Simulation summary

According to DFT-PBEsol, CoW (space group #221) (with the lattice vectors of CoFe) (remark: doubtful) has an average electron speed at the Fermi level of 4.288 10⁵ m/s. According to DFT-PBEsol, MgSc2Ir (space group #123) (with the lattice vectors of MgSc2Ni) (remark: doubtful) has an average electron speed at the Fermi level of 2.467 10⁵ m/s. At the vdW-DF level, ordered ScTe0.5S0.5 (space group #160) ((11-20) biaxial strain, ε_∥ = +2%, ε_⊥ = 0) shows an average electron speed at the Fermi level of 2.337 10⁵ m/s, an E_strain of 9.548 meV per atom and a mean biaxial stress (tension positive) of 3.270 GPa. According to DFT (LDA), zirconium monosulfide (ZrS) (space group #129) (biaxial ε_∥ = +2%, (001) plane) (remark: doubtful) has an average electron speed at the Fermi level of 5.822 10⁵ m/s and an E_strain of 12.29 meV per atom.